Simulation summary

Q: What does DFT-r2SCAN give for Cs3 F7 Mg2 in I4/mmm?
A: The volume per atom is 16.9 Å³ per atom.

Q: What does DFT-r2SCAN give for O4 Sn1 Sr3 in Pmn2₁?
A: The volume per atom is 17.2 Å³ per atom.

Task: estimate the r2SCAN+rVV10 result for lithium hafnate in C2/m.
Answer: volume per atom 10.5 Å³ per atom

Task: estimate the r2SCAN+rVV10 result for Bi1 Ti1 in P4/nmm.
Answer: volume per atom 24.2 Å³ per atom

Q: What does DFT-r2SCAN give for Hf16Mo16C31 in R3m (no spin)?
A: The volume per atom is 11.6 Å³ per atom.

Q: What does r2SCAN+rVV10 give for Li2 Sn1 Te4 Zn1 in I-42m?
A: The volume per atom is 30.6 Å³ per atom.

Q: What does r2SCAN+rVV10 give for Al1 Mg1 N1 O1 in R3m?
A: The volume per atom is 11.0 Å³ per atom.

Task: estimate the DFT-r2SCAN result for Cu1 Os1 Ti1 in P6₃/mmc.
Answer: volume per atom 13.6 Å³ per atom

Q: What does optB86b-vdW give for TiTe5 in Cmcm?
A: The volume per atom is 31.4 Å³ per atom.

Task: estimate the DFT-r2SCAN result for Bi1 Nb1 O6 Ti1 in P1.
Answer: volume per atom 13.4 Å³ per atom

Q: What does DFT-r2SCAN give for O6 Ti1 V3 in R3?
A: The volume per atom is 10.1 Å³ per atom.

Task: estimate the DFT-r2SCAN result for Nb1 Ni4 P4 V4 in I4/m.
Answer: volume per atom 12.1 Å³ per atom